First-principles data

r²SCAN gives V₇O₃ (C2/m) (without spin polarization) a density of 6.37 g/cm³, a cohesive energy of 5.46 eV/atom and a states at Fermi level of 0.606 per eV per atom.
r2SCAN+rVV10 gives Rb₂LiScI₆ (Fm3̄m) a net magnetic moment of 0.00 μB per atom.
r2SCAN+U gives FeGe₃O₈ (P2/m) a density of 5.81 g/cm³.
r2SCAN+U gives CsMnInF6 (F-43m) a density of 4.51 g/cm³ and an energy above competing phases of 41 meV/atom.